## low-density non-crystalline InGaZnO4 (mass density 5.53 g/cm³), O atom (bonded to 1 In, 1 Ga and 1 Zn; to 2 In and 1 Ga without the defect; 2.86 Å from the defect) at an O vacancy holding one H (charge -1; as H on metal; the missing O was bonded to 1 In, 1 Ga and 1 Zn; nearest metals Ga at 1.8 Å, Zn at 1.9 Å, In at 2.6 Å, Ga at 2.8 Å and Ga at 3.4 Å)
LAK on r²SCAN geometries results
remark: such values missed their lab check; a learned potential made the glass; metals trap two of the electrons, and in HSE06 such forms are almost never as stable as charge +1
quadrupole coupling C_Q of ¹⁷O: 3.61 MHz

## amorphous In-Ga-Zn-O (In:Ga:Zn = 4:2:3), O atom (bonded to 2 In, 1 Ga and 1 Zn at 1.88 to 2.21 Å), quenched sample no. 4, free of defects
r²SCAN with semicore states results
remark: such values missed their lab check; a learned potential made the glass
quadrupole coupling C_Q of ¹⁷O: -1.63 MHz